Formula; Method; Shortest interfacial Ni–Si bond, adsorbate Ni to surface Si [Å]; Shortest adsorbate-surface Ni-Ni bond length [Å]; Shortest interfacial C–Si bond, adsorbate C to surface Si [Å]; Shortest interfacial O–Si bond, adsorbate O to surface Si [Å]; Maximum C–C bond distance in the adsorbate [Å]; d(C–O) in the adsorbate [Å]
Ni(CH3N(CH3)CH2C(CH3)O) adsorbed on Ni/Si-terminated NiSi(010) (axes b < a < c); rev-vdW-DF2; 2.16; 2.49; 2.02; 1.68; 1.53; 1.44